Calculated properties

compound; case; method; remark; enthalpy at 298 K relative to the separated reactants [kJ/mol]
intermediate of the gas-phase oxidative addition Ru(dmbd)(CO)2 + HCl → RuH(dmbd)Cl(CO)2; "singlet, with both the old and the new bonds; dmbd: 2,3-dimethylbutadiene"; PW6B95-D3(BJ)//ωB97X-D3(BJ); not checked against measurements; -30.6
the reactant complex of the gas-phase reaction HfCpCl3 + Si(OOH)(OSiH3)3 → Hf(OOSi(OSiH3)3)Cl3 + CpH; "singlet; second reactant: a molecular model of a hydroperoxide; surface modeled: silica"; PW6B95-D3(BJ)//ωB97X-D3(BJ); not checked against measurements; -67.9
entrance-channel complex of the gas-phase PtF6 + AlH(CH3)2 → PtHF5 + Al(CH3)2F exchange reaction; triplet; ωB97M-V//ωB97X-D3(BJ); "not checked against measurements; strong spin-orbit coupling is left out"; -528.2
pre-reaction complex for the gas-phase abstraction reaction IrH(CO)4 + H → Ir(CO)4 + H2; doublet; PBE0-D3(BJ)//ωB97X-D3(BJ); "not checked against measurements; strong spin-orbit coupling is left out"; 0.0
an intermediate of the gas-phase ligand exchange InCp + AlCl3 → InCl + AlCpCl2; singlet, with both the old and the new bonds; PBE0-D3(BJ)//ωB97X-D3(BJ); not checked against measurements; -95.0
product complex (PC) of Si(OCH3)3(CH2CH2CH3)(g) + HOSiH2OSiH2OH(g) → Si(OCH3)2(CH2CH2CH3)(OSiH2OSiH2OH)(g) + CH3OH(g); "singlet; second reactant: a molecular model of a pair of neighbouring silanols; surface modeled: silica"; r2SCAN-D4//ωB97X-D3(BJ); not checked against measurements; -81.1
reactant complex of the gas-phase reaction HN(CH3)2 + Si(OCH3)(OSiH3)3 → CH3OH + Si(OSiH3)3(N(CH3)2); "singlet; second reactant: a molecular model of a methoxy group; surface modeled: silica"; PW6B95-D3(BJ)//ωB97X-D3(BJ); not checked against measurements; -28.9
pre-reaction complex for the gas-phase abstraction reaction ZnCl2 + H → ZnCl + HCl; doublet; r2SCAN-D4//ωB97X-D3(BJ); not checked against measurements; -25.6
the reactant complex of the gas-phase ligand exchange CuCl + Zn(C2H5)2 → Cu(C2H5) + Zn(C2H5)Cl; singlet; PW6B95-D3(BJ)//ωB97X-D3(BJ); not checked against measurements; -131.2
product complex of the gas-phase silylation Ta((CH3)3CN)(N(CH3)2)3 + SiH4 → Ta((CH3)3CN)(N(CH3)2)2(SiH3) + HN(CH3)2; singlet; r2SCAN-D4//ωB97X-D3(BJ); not checked against measurements; 16.4
the reactant complex of the gas-phase ligand exchange AlCl3 + SiH2I2 → AlCl2I + SiH2ClI; singlet; ωB97M-V//ωB97X-D3(BJ); not checked against measurements; -44.5
intermediate species in the vapor-phase ligand exchange of InF3 with Al(CH3)2Cl producing InClF2 and Al(CH3)2F; singlet, with both the old and the new bonds; PW6B95-D3(BJ)//ωB97X-D3(BJ); not checked against measurements; -207.7
the reactant complex of the gas-phase oxidative addition Co(CO)3 + N2H4 → Co(NH2)2(CO)3; doublet; PBE0-D3(BJ)//ωB97X-D3(BJ); not checked against measurements; -74.0
the reactant complex of the gas-phase reaction Si(CH3)3(N(CH3)2) + Si(O)(OSiH3)2 → Si(CH3)3(OSi(OSiH3)2(N(CH3)2)); "singlet; second reactant: a molecular model of a silanone, which is an Si=O; surface modeled: silica"; ωB97M-V//ωB97X-D3(BJ); not checked against measurements; -178.4
pre-reactive complex of the abstraction NiCl2 + CH3 → NiCl + CH3Cl in the gas phase; doublet; ωB97M-V//ωB97X-D3(BJ); "not checked against measurements; spin-contaminated"; -108.6
TaCl5···HN(CH3)2 reactant complex on the gas-phase protonolysis pathway to Ta(N(CH3)2)Cl4 + HCl; singlet; PW6B95-D3(BJ)//ωB97X-D3(BJ); not checked against measurements; -126.0